* HfO₂:Si (Pca2₁, Si on 6.25% of cation sites), zero pressure, one Hf₃₀Si₂O₆₄ SQS: r²SCAN+rVV10 mean Born effective charge of Si 4.36 e, mean Born effective charge of Hf 5.18 e, mean Born effective charge of O -2.56 e
* P42/nmc Hf₀.₅Zr₀.₅O₂ containing 6.25 cation% Si and non-compensating O vacancies on 1.56% of the O sublattice, zero pressure, one Hf₁₅Zr₁₅Si₂O₆₃ SQS: r²SCAN+rVV10 (remark: the tetragonal cell is distorted, and is tetragonal only on average; the cell is held, and may deform if free) mean Born effective charge of Si 3.86 e, mean Born effective charge of Hf 5.30 e, mean Born effective charge of Zr 5.20 e, mean Born effective charge of O -2.62 e
* monoclinic (P21/c) HfO2 with Si on 3.12% of the cation sites and Ti on 3.12% of the cation sites, stress-free, one quasi-random Hf30SiTiO64 cell: r²SCAN+rVV10 mean Born effective charge of Si 4.33 e, mean Born effective charge of Hf 5.13 e, mean Born effective charge of Ti 5.06 e, mean Born effective charge of O -2.55 e
* tetragonal P42/nmc Hf₀.₅Zr₀.₅O₂ with Si substituting 6.25% of the cations, epitaxially strained to the (111) plane of the polar phase at +3% biaxial strain, in its own lowest-energy orientation, single Hf₁₅Zr₁₅Si₂O₆₄ SQS: r²SCAN+rVV10 (remark: the tetragonal cell is distorted, and is tetragonal only on average) mean Born effective charge of Si 3.79 e, mean Born effective charge of Hf 5.20 e, mean Born effective charge of Zr 5.30 e, mean Born effective charge of O -2.58 e